Simulation summary

We ran HSE06 on VPt3 (Pmmn, orthorhombic) and found that its density of states within about 0.2 eV of the Fermi energy is 0.502 states/eV per atom, its shear modulus (VRH average) is 75.54 GPa, its VRH Young's modulus is 207.8 GPa, its energy relative to the Pm-3m phase is 173.3 meV atom⁻¹, its Poisson's ratio (Hill) is 0.376 and its polycrystalline P-wave velocity is 4.555 km s⁻¹. We ran HSE06 on Ta3ZnN (Cmcm, orthorhombic) (pressure: 4 GPa) and found that its density of states within about 0.2 eV of the Fermi energy is 0.273 states/eV per atom. We ran LDA on Ru2CuAl3 (P4/mmm, tetragonal) and found that its density of states within about 0.2 eV of the Fermi energy is 0.348 states/eV per atom. We ran HSE06+D3(BJ) on Zr3S4Te2 (C2/m) and found that its density of states within about 0.2 eV of the Fermi energy is 0.112 states/eV per atom. We ran TM on Ga2AlN2As (P3m1, trigonal) (remark: doubtful: the cell isn't fully relaxed) and found that its density of states within about 0.2 eV of the Fermi energy is 0.155 states/eV per atom. When Ca2PdRh3Ge2P2 (C2, monoclinic) is calculated with GGA-PBEsol, the density of states within about 0.2 eV of the Fermi energy is 0.543 states/eV per atom. When Nb4W2PtCu (R-3m, rhombohedral) is calculated with GGA-PBEsol, the density of states within about 0.2 eV of the Fermi energy is 1.034 states/eV per atom, the shear modulus (VRH average) is 56.90 GPa, the VRH Young's modulus is 157.5 GPa, the c11 is 326.1 GPa, the c12 is 185.5 GPa and the c13 is 166.5 GPa. When Li2PdIn (F-43m, cubic) is calculated with vdW-DF-cx, the density of states within about 0.2 eV of the Fermi energy is 0.376 states/eV per atom, the Fermi velocity averaged over the Fermi surface is 8.806 10⁵ m/s, the shear modulus (VRH average) is 21.92 GPa, the VRH Young's modulus is 59.06 GPa, the c11 is 74.59 GPa and the c12 is 59.36 GPa. When Sr2TiRuO6 (Fm-3m, cubic) is calculated with LAK, the density of states within about 0.2 eV of the Fermi energy is 0.237 states/eV per atom, the spin polarisation in the vicinity of the Fermi level is -100 % and the max. atomic spin moment ms is 1.490 μB. We ran r²SCAN on NbAl6 (C2/m) (+1.6% uniaxial strain along [001], other dimensions held) and found that its density of states within about 0.2 eV of the Fermi energy is 0.453 states/eV per atom, its E_strained − E_unstrained is 2.654 meV atom⁻¹ and its uniaxial stress (tension positive) is 3.279 GPa. When SmCo2P2 (I4/mmm) (-1.6% uniaxial strain along [001]) is calculated with GGA-PBEsol, the density of states within about 0.2 eV of the Fermi energy is 2.032 states/eV per atom, the spin polarisation in the vicinity of the Fermi level is 77.79 %, the max. atomic spin moment ms is 5.291 μB, the E_strained − E_unstrained is 1.167 meV atom⁻¹ and the uniaxial stress (tension positive) is -1.934 GPa. We ran r²SCAN on Pt3Cu5 (P4mm) and found that its density of states within about 0.2 eV of the Fermi energy is 0.494 states/eV per atom.